Computed values

compound; case; functional; remark; result
m-HfO₂; N_{O}–V_{O}, at the global minimum of its migration energy profile; GGA-PBEsol; "a rival form or path lies close; not checked against measurements"; "relaxation volume of the defect with charge +1, electron chemical potential at the VBM 0.4 Å³; relaxation volume (charge state +1, electron reservoir at the CBM) 1.9 Å³"
bare α-quartz SiO2(0001), closed by siloxane bridges; "gain peak (mostly the rock of CH3 bonded to N; the 3rd highest in wavenumber of 3 such) in the infrared difference spectrum (after less before, reacting groups only, field normal to the surface, 20 cm-1 line width) of the step Hf(NEtMe)4 → Hf(NEtMe)3* + NEtMe*, 1.4 nm² surface cell"; r2SCAN+rVV10; "not checked against measurements; the product may have lower forms"; increase in IIR per cell, reported as one line of the same peak amplitude 3.4 km/mol
decomposition of surface-bound CH₂CNC to surface-bound CH₂C and CN on aluminum-terminated RuAl(100); -; rev-vdW-DF2; this method missed its lab check; energy barrier for the surface reaction from the adsorbed initial state 1.13 eV
a-Al₂O₃ with a surface OH coverage of 7.2 per nm²; reaction O-H* + B2H6 → O-B2H5* + H2, surface cell area 1.11 nm²; optB88-vdW//r2SCAN+rVV10; "r2SCAN+rVV10 missed its lab check on barriers; a higher saddle may lie on the way; one patch of a glass that a learned potential made; other bonds change too; the slab has a lower form"; saddle-point energy relative to the isolated reactants 0.18 eV
the reaction CCHCCHCHO* → CCHCCHCO* + H* on Ru(0001); -; harmonic transition-state theory on RPBE//rev-vdW-DF2; -; "log10 of the forward rate constant in s⁻¹ at 200 °C 11.8; log10 of the forward rate constant in s⁻¹ at 300 °C 12.0; log10 of the forward rate constant in s⁻¹ at 400 °C 12.1; log10 of the backward rate constant in site⁻¹ s⁻¹ at 300 °C and unit coverages 8.5"
amorphous InGaZnO_x (In/Ga/Zn molar ratio 1/2/1); "Ga atom (bonded to 4 O; 3.76 Å from the defect) at an O vacancy (charge +2; the missing O was bonded to 2 Ga and 1 Zn; nearest metals Zn at 2.1 Å, Ga at 2.7 Å, Ga at 2.9 Å, Ga at 3.3 Å and Ga at 3.3 Å)"; HSE06 on r2SCAN geometries; "such values missed their lab check; a learned potential made the glass; includes a lasting rearrangement of the glass"; ⁷¹Ga quadrupolar coupling constant C_Q -10.8 MHz
c-BAs; Cuᵢ center, charge state +1, free-carrier scattering neglected; PBEsol (partly with r2SCAN force constants) + T-matrix and Boltzmann transport; the same calculation in r2SCAN missed its lab check on dopants that give free carriers; "defect concentration giving ΔκL/κL,0 = −10% at room temperature 6.3e+17 cm⁻³; defect concentration giving ΔκL/κL,0 = −50% at room temperature 6.8e+18 cm⁻³"
InGaZnO₄ (amorphous, low density, 5.53 g/cm³); "Zn atom (bonded to 4 O; 3.44 Å from the defect) at interstitial H (charge -1; as H on metal; nearest metals Zn at 1.7 Å, In at 1.9 Å, Zn at 2.9 Å, In at 2.9 Å and In at 3.4 Å)"; r²SCAN; "not checked against measurements; a learned potential made the glass; usually not the lowest form at this charge; without the cell's charged background, about 0.2 eV higher per unit of positive charge; with the core hole its sign may differ"; "Zn 1s XPS binding energy shift (initial-state approximation) referenced to the mean of all Zn sites in the defect-free film -0.14 eV; initial-state chemical shift of the Zn 1s XPS binding energy from the same atom's defect-free value -0.09 eV"
gaseous GeCl3(OSiH3); name: trichloro(siloxy)germane; ωB97M-V//ωB97X-D3(BJ); -; "O 2p character of the orbital vacated on vertical ionization 47 %; H 1s character of the orbital vacated on vertical ionization 31 %; Cl 3p character of the orbital vacated on vertical ionization 12 %; Si 3p character of the orbital vacated on vertical ionization 8 %; RMS radius of the orbital vacated by vertical ionization 2.0 Å"
single Sn atom on free-standing monolayer 1H-MoS₂ with one S of the top layer substituted by O; -; HSE06+rVV10 on r2SCAN+rVV10 geometries; the same calculation in r2SCAN+rVV10 missed its lab check; "binding energy at the most stable site, relative to the free atom (positive = bound) 1.32 eV; ETS − E_free atom for penetration through the sheet 3.98 eV; energy change from an adatom on the pristine sheet to the most stable site -0.17 eV; energy of the penetration transition state referenced to the adatom on the pristine sheet 5.13 eV"
gas-phase reaction Si(iPr)(NMe2)3 → SiH(NMe2)3 + propene; -; CCSD(T)//PBE0-D3(BJ); not checked against measurements; single-step enthalpy barrier at 298 K 357.1 kJ mol⁻¹
second transition state in the aqueous oxidation of the Si-C bond of SiF3-CH3 (a cluster model of a low-k organosilicate) by H2O2 with F⁻; "3 further explicit waters, etchant at 1 mol/L, its parts already together, multistep oxidation; at this point: Si-O forms, C-O forms, Si-C breaks, O-O breaks and H transfer"; B3LYP-D4/C-PCM; -; "internuclear distance of the scissile Si–C bond to the leaving group 2.009 Å; magnitude of the imaginary vibrational frequency 552 cm⁻¹; d(Si–O) of the forming bond 1.997 Å; forming bond–leaving group bond angle 91 degrees"